| Crystal | Symmetry | Case | Theory | Result |
|---|---|---|---|---|
| PbAg2O2 | I41/amd | - | DFT-PBEsol | average electron effective mass 0.29 m_e |
| ZrSeTe | P-6m2, No. 187 | +2% strain along [11-20], no Poisson relaxation | DFT (LDA) | total energy per atom referenced to zero strain 2.348 meV atom⁻¹; tension-positive uniaxial stress 1.666 GPa |